DFT results

We ran r2SCAN on cubic Ti₄FeNi in No. 216 and found that its electronic density of states at the Fermi level N(E_F) is 0.55 per eV per atom. We ran r2SCAN on tetragonal Sc₂FeAl in No. 123 and found that its electronic density of states at the Fermi level N(E_F) is 0.75 per eV per atom. We ran r2SCAN on tetragonal CaNi₂Al₂ in No. 129 and found that its electronic density of states at the Fermi level N(E_F) is 0.56 per eV per atom. We ran r2SCAN on cubic Sc₂NiCu in No. 225 and found that its electronic density of states at the Fermi level N(E_F) is 0.69 per eV per atom. We ran r2SCAN on tetragonal HfTiZn in No. 129 and found that its electronic density of states at the Fermi level N(E_F) is 0.88 per eV per atom. When BiSc6S4 in Cmcm is calculated with r2SCAN, the electronic density of states at the Fermi level N(E_F) is 0.52 per eV per atom. When tetragonal Ti₂MoTc₃ in No. 123 is calculated with r2SCAN, the electronic density of states at the Fermi level N(E_F) is 0.66 per eV per atom. We ran r2SCAN on VFe2Pd5 in Pbam and found that its electronic density of states at the Fermi level N(E_F) is 0.66 per eV per atom.